Within TASK, Ga substituting for Si near the SiO2/Al0.25Ga0.75N interfaces on both polar faces (6.0 Å on the a-SiO2 side of interface 1, Al0.25Ga0.75N(0001) metal face, site bonded to 4 O atoms) (remark: one site in one model; one charge is only metastable; includes a wider rearrangement of the stack; the same calculation in HSE06 missed its lab check) is found to have an E(0/-1) − E_V, with E_V of Al0.25Ga0.75N of -0.03 eV.